First-principles data

crystal & symmetry & case & method & result \\
\hline
PrCsS2 & R-3m & - & r²SCAN & volume 32 Å3/atom \\
Sb2O2Te & I4/mmm & - & r²SCAN & volume 19 Å3/atom \\
C16H28CuN2O2 & C2/c & -1.5% biaxial strain in the (100) plane & Hartree-Fock & computed band gap 10.7 eV \\
Rh2TaMg & P4/mmm & - & optPBE-vdW & computed band gap 0.0 eV \\
HfBa2OS3 & Immm & +1% biaxial strain in the (001) plane & HSE & volume 24 Å3/atom \\
Hg3ZnBeTe5 & Pm & -2% biaxial strain in the (001) plane & PBE0 & computed Eg^dir 1.367 eV \\
MnFe2 & C2/m & +3% uniaxial strain along [010] & MEAM (force field) & volume 12 Å3/atom \\
Ta5C3P2 & R-3m & - & vdW-DF-cx & computed band gap 0.0 eV \\